Calculated properties

r2SCAN+U gives VO2 in C2/m a Nv at room temperature of 1e+20 per cm³, an energy separation to the next valence band of the same spin of 0.22 eV and a depth of the opposite-spin valence-band top below the VBM of 1.80 eV.
r2SCAN+U gives Li4MnV3O8 in C2/m a Nv at room temperature of 1.5e+20 per cm³, an energy separation to the next valence band of the same spin of 0.08 eV and a depth of the opposite-spin valence-band top below the VBM of 0.22 eV.
r²SCAN predicts that NaCr3V2Se8 in C2/m has a Nv at room temperature of 1e+20 per cm³, an energy separation to the next valence band of the same spin of 0.00 eV and a depth of the opposite-spin valence-band top below the VBM of 0.28 eV.
r2SCAN+U predicts that AgCoInF6 in P-31c has a Nv at room temperature of 1.3e+21 per cm³, an energy separation to the next valence band of the same spin of 0.00 eV and a depth of the opposite-spin valence-band top below the VBM of 0.02 eV.
r2SCAN+U gives In3VO6 in R-3 a Nv at room temperature of 2e+20 per cm³, an energy separation to the next valence band of the same spin of 0.08 eV and a depth of the opposite-spin valence-band top below the VBM of 2.09 eV.
r²SCAN predicts that Fr2TlGdF6 in Fm-3m has a Nv at room temperature of 4.8e+19 per cm³, an energy separation to the next valence band of the same spin of 1.27 eV and a depth of the opposite-spin valence-band top below the VBM of 0.14 eV.
r²SCAN predicts that Gd(SO3)F in P21/m has a Nv at room temperature of 3.5e+20 per cm³, an energy separation to the next valence band of the same spin of 0.00 eV and a depth of the opposite-spin valence-band top below the VBM of 0.03 eV.
r2SCAN+U predicts that Fr2TlMo3F12 in R-3m has a Nv at room temperature of 2.5e+20 per cm³, an energy separation to the next valence band of the same spin of 0.21 eV and a depth of the opposite-spin valence-band top below the VBM of 0.31 eV.
r2SCAN+U gives Fe2(PO4)Cl in C2/c a Nv at room temperature of 7.3e+20 per cm³, an energy separation to the next valence band of the same spin of 0.00 eV and a depth of the opposite-spin valence-band top below the VBM of 0.08 eV.
r²SCAN predicts that CuSeO4 in C2221 has a Nv at room temperature of 1.4e+20 per cm³, an energy separation to the next valence band of the same spin of 0.12 eV and a depth of the opposite-spin valence-band top below the VBM of 0.19 eV.
r²SCAN gives PuO2(SO4) in P21/c a Nv at room temperature of 8.5e+20 per cm³, an energy separation to the next valence band of the same spin of 0.00 eV and a depth of the opposite-spin valence-band top below the VBM of 0.09 eV.
r²SCAN predicts that BaVS3 in Pnma has a Nv at room temperature of 5.2e+20 per cm³, an energy separation to the next valence band of the same spin of 0.00 eV and a depth of the opposite-spin valence-band top below the VBM of 0.53 eV.
r²SCAN predicts that La6PtO12 in R-3 has a Nv at room temperature of 7.4e+20 per cm³, an energy separation to the next valence band of the same spin of 0.27 eV and a depth of the opposite-spin valence-band top below the VBM of 0.17 eV.
r2SCAN+U+rVV10 predicts that TlMoBr5 in P-1 has a Nv at room temperature of 1e+20 per cm³, an energy separation to the next valence band of the same spin of 0.03 eV and a depth of the opposite-spin valence-band top below the VBM of 0.28 eV.
r2SCAN+U predicts that UMoO4 in Cmmm has a Nv at room temperature of 3.1e+19 per cm³, an energy separation to the next valence band of the same spin of 0.74 eV and a depth of the opposite-spin valence-band top below the VBM of 1.72 eV.
r2SCAN+rVV10 gives K3Ce3PaS8 in R-3m a Nv at room temperature of 5.6e+20 per cm³, an energy separation to the next valence band of the same spin of 0.24 eV and a depth of the opposite-spin valence-band top below the VBM of 2.44 eV.